Computed values

Calculations on Sc2RhAl (Fm-3m) with r2SCAN yield an ε1 at 633 nm of 1.5 and an imaginary part of the dielectric constant at a wavelength of 633 nm of 6.6.
With r²SCAN+rVV10, we obtain for C₁₅H₁₁N₃O₃ (Cc) an E_above_hull of 355 meV per atom, a cohesive energy of 5.18 eV per atom and a density of 1.52 g/cc.
With r2SCAN, we obtain for Cl₃O₁₀Se₂Tb₅ (C2/m) an O 2p PDOS per atom integrated over occupied states of 4.9 and an occupied O 2p band centre relative to the VBM of -2.37 eV.
With r2SCAN, we obtain for C₂DyMo (Pnma) a Dy 5d PDOS per atom integrated over occupied states of 2.1, a Mo 4d PDOS per atom integrated over occupied states of 4.8, a C 2p PDOS per atom integrated over occupied states of 3.1 and an occupied C 2p band center relative to the Fermi level of -3.39 eV.
With r²SCAN+rVV10, we obtain for Pu3Br3Cl5 (P-62m) a magnetic moment of 0.00 μ_B/atom.
With r²SCAN+U, we obtain for Br₈CeCs₃Li₂ (P-3m1) a mean Bader atomic volume of cesium of 42.8 Å3, a mean Bader atomic volume of lithium of 3.9 Å3, a mean Bader atomic volume of cerium of 20.5 Å3 and a mean Bader atomic volume of bromine of 47.2 Å3.
With r2SCAN, we obtain for Cd₂F₇K₂Tl (I4/mmm) an average electron effective mass of 0.68 m0.
Calculations on terbium dodecaboride (Fm-3m) with r2SCAN yield an interband contribution to ε2 at 0.5 eV of 6.3, an interband contribution to ε2 at 0.75 eV of 6.2, an interband contribution to ε2 at 1 eV of 6.1, an interband contribution to ε2 at 1.25 eV of 2.4, an interband contribution to ε2 at 1.5 eV of 1.3 and an interband contribution to ε2 at 2 eV of 5.8.
With r2SCAN, we obtain for Na₅NbP₄Sr (Cc) an n-type DOS effective mass of 1.0 m0, a Nc at 300 K of 2.5e+19 cm⁻³, an energy separation to the next conduction band of 0.40 eV, an effective mass (holes) of 5.5 m0, a density of states effective mass of holes of 10 m0 and an effective density of states at the valence band edge at 300 K of 8.2e+20 cm⁻³.
With r2SCAN, we obtain for FeSe₄V₂ (Cm) a Fe–Se nearest-neighbor distance of 2.44 Å and a V–Se nearest-neighbor distance of 2.48 Å.
With r2SCAN, we obtain for In₃Na₃O₈Pd (R-3m) a heat of formation of -1.63 eV per atom.
Calculations on MgO₄Ti₂ (P2₁) with r²SCAN+U yield a magnetic moment of 0.00 μ_B/atom.